{"compound": "reaction Ru(CH3C(O)CHC(CH2)O)(acac)(CO)2* → Ru(acac)(CO)2* + CH3C(O)CHC(CH2)O* on Ru(0001)", "system": "acac: acetylacetonate", "method": "r2SCAN+rVV10//rev-vdW-DF2", "remark": "the same calculation in rev-vdW-DF2 missed its lab check; the barrier may be far too high, as the top wasn't joined to the reactant; no saddle, as the path falls straight to the products", "E_max(proposed path) − E(adsorbed reactant) [eV]": 0.58}
{"compound": "reaction HBr* → Br* + H* on Si/Ti-terminated C54-TiSi2(131) (axes a < b < c)", "method": "optB88-vdW//rev-vdW-DF2", "remark": "the same calculation in rev-vdW-DF2 missed its lab check; probably too high; no saddle, as the path falls straight to the products; the top lies below the separated reactants or products", "E_max(proposed path) − E(adsorbed reactant) [eV]": -0.08, "E_max of the proposed path vs. gas-phase reactant [eV]": -0.79}
{"compound": "reaction MoHCp(CO)3* → MoCp(CO)3* + H* on Mo(110) precovered with 9.1 NH per nm²", "system": "slab cell with a surface area of 1.75 nm²", "method": "rev-vdW-DF2", "remark": "this method missed its lab check on clean surfaces' barriers; an adsorbed state may be short-lived; it may split as it lands; the layer has a lower arrangement that the search missed; no saddle was found on the path", "E_max(proposed path) − E(adsorbed reactant) [eV]": 0.28}